Simulation summary

Task: estimate the HSE06 result for a regular C-C bond near the interface of SiO2 on the polar faces of 4H-SiC (model 4) (1.1 Å into the 4H-SiC from interface 1, the Si face, (0001), of 4H-SiC against SiO2, at a site bonded to 1 C + 3 Si) (remark: one site in one model; the defect moves or rebonds away from this site).
Answer: shortest distance across the site, C-C (charge state +1) 1.58 Å